DFT results

formula & functional & remark & result \\
\hline
XeIF$_7$(110) (I4/m) on silicon(100) (Fd$\bar{3}$m), lattice match 2 & r2SCAN+rVV10 & - & work of separation per unit area 2.90 J/m2; shortest nearest-neighbor distance across the interface 1.60 Å; interfacial dipole 1.43 eV \\
cesium hexachloroplatinate (111) (Fm$\bar{3}$m) on tristrontium silicate (101) (P4/ncc) & r2SCAN+rVV10 & - & work of separation per unit area 0.622 J/m2; shortest nearest-neighbor distance across the interface 2.67 Å; interfacial dipole 0.0150 eV \\
dimolybdenum carbide (101) (Pbcn) on gallium germanium telluride (0001) (R$\bar{3}$m) & r2SCAN+rVV10 & this method failed a lab check: work of separation & work of separation per unit area 1.58 J/m2 \\
I4/mmm HfH2(112) on P42/mnm MoO2(001) & r2SCAN+rVV10 & - & work of separation per unit area 3.31 J/m2; shortest nearest-neighbor distance across the interface 1.85 Å; contact potential difference -0.851 eV \\
zinc(0001)/tetragonal zirconia-type zirconia(101) & r2SCAN+rVV10 & this method failed a lab check: a work of adhesion's change between two substrates & interface separation energy 0.600 J/m2; adhesion work (no more than twice the surface energy of the metal) 0.599 J/m2; contact angle 87.8 deg \\
zinc(0001) (P6$_3$/mmc) on lanthanum disilicate (001) (P2$_1$/c) & r2SCAN+rVV10 & this method failed a lab check: work of separation & work of separation per unit area 0.661 J/m2 \\
lead sesquioxide (100) (P2$_1$/c) on germanium(110) (Fd$\bar{3}$m) & r2SCAN+rVV10 & - & work of separation per unit area 1.52 J/m2; shortest nearest-neighbor distance across the interface 1.77 Å; interfacial dipole 0.106 eV \\
ruthenium diantimonide (010) (Pnnm) on strontium fluoride (110) (Fm$\bar{3}$m) & r2SCAN+rVV10 & - & work of separation per unit area 0.289 J/m2; shortest nearest-neighbor distance across the interface 2.87 Å; interfacial dipole 0.969 eV \\
tungsten mononitride (10$\bar{1}$2) (P$\bar{6}$m2) on zinc indium selenide (100) (I$\bar{4}$), lattice match 2 & r2SCAN+rVV10 & this method failed a lab check: work of separation & work of separation per unit area 2.11 J/m2 \\
P63/mmc Co(0001) on P-6m2 MoP(10-11) & r2SCAN+rVV10 & - & work of separation per unit area 4.08 J/m2; shortest nearest-neighbor distance across the interface 2.31 Å; contact potential difference 0.741 eV \\
iron(110) (Im$\bar{3}$m) on titanium hydride (101) (I4/mmm) & r2SCAN+rVV10 & - & work of separation per unit area 3.37 J/m2; shortest nearest-neighbor distance across the interface 1.76 Å; contact potential difference 0.934 eV \\
chromium antimonide (0001) (P6$_3$/mmc) on alumina(0001) (R$\bar{3}$c) & r2SCAN+rVV10 & this method failed a lab check: work of separation & work of separation per unit area 1.53 J/m2 \\
sodium(110) (Im$\bar{3}$m) on Nb$_2$AlC(10$\bar{1}$0) (P6$_3$/mmc), lattice match 4 & r2SCAN+rVV10 & - & work of separation per unit area 0.949 J/m2; shortest nearest-neighbor distance across the interface 2.61 Å; contact potential difference -1.20 eV \\
lithium(110) (Im$\bar{3}$m) on Ni$_3$Sn$_4$(20$\bar{1}$) (C2/m), lattice match 2 & r2SCAN+rVV10 & - & work of separation per unit area 1.91 J/m2; shortest nearest-neighbor distance across the interface 2.38 Å; contact potential difference -1.16 eV \\
I4/mmm TiGa3(101) on P63/mmc Ru(0001) & r2SCAN+rVV10 & - & work of separation per unit area 4.33 J/m2; shortest nearest-neighbor distance across the interface 2.40 Å; contact potential difference -0.597 eV \\
indium fluoride (01$\bar{1}$2) (R$\bar{3}$c) on zinc oxide (11$\bar{2}$0) (P6$_3$mc) & r2SCAN+rVV10 & - & work of separation per unit area 1.74 J/m2; shortest nearest-neighbor distance across the interface 2.04 Å; interfacial dipole 1.21 eV \\
Hf$_3$Ge$_2$(100) (P4/mbm) on Ba$_3$SnO(110) (Pm$\bar{3}$m) & r2SCAN+rVV10 & - & work of separation per unit area 1.38 J/m2; shortest nearest-neighbor distance across the interface 2.93 Å; contact potential difference 1.70 eV \\
NdMg$_2$(100) (Fd$\bar{3}$m) on Ni$_3$Sn$_4$(001) (C2/m) & r2SCAN+rVV10 & - & work of separation per unit area 2.19 J/m2; shortest nearest-neighbor distance across the interface 2.57 Å; contact potential difference -1.31 eV \\
bismuth oxybromide (001) (P4/nmm) on bismuth oxychloride (001) (P4/nmm) & r2SCAN+rVV10 & - & work of separation per unit area 0.370 J/m2; shortest nearest-neighbor distance across the interface 3.65 Å; interfacial dipole -0.0715 eV \\
cadmium telluride (111)A (F$\bar{4}$3m) on molybdenum ditelluride (0001) (P6$_3$/mmc), lattice match 2 & r2SCAN+rVV10 & - & work of separation per unit area 0.293 J/m2; shortest nearest-neighbor distance across the interface 3.42 Å; interfacial dipole 0.313 eV \\
Fd-3m ZnRh2O4(111) on R-3c InF3(01-12) & r2SCAN+rVV10 & - & work of separation per unit area 1.25 J/m2; shortest nearest-neighbor distance across the interface 1.91 Å; interfacial dipole -1.06 eV \\
P-42m AgIn5Se8(001) on Pnma SrZrO3(010) & r2SCAN+rVV10 & - & work of separation per unit area 0.607 J/m2; shortest nearest-neighbor distance across the interface 2.23 Å; interfacial dipole -0.248 eV \\
tin(110) (I4$_1$/amd) on copper disulfide (100) (Pa$\bar{3}$) & r2SCAN+rVV10 & - & work of separation per unit area 0.815 J/m2; shortest nearest-neighbor distance across the interface 2.66 Å; contact potential difference -0.736 eV \\
praseodymium nitride (100) (Fm$\bar{3}$m) on alumina(11$\bar{2}$3) (R$\bar{3}$c) & r2SCAN+rVV10 & - & work of separation per unit area 2.17 J/m2; shortest nearest-neighbor distance across the interface 1.83 Å; interfacial dipole -0.788 eV \\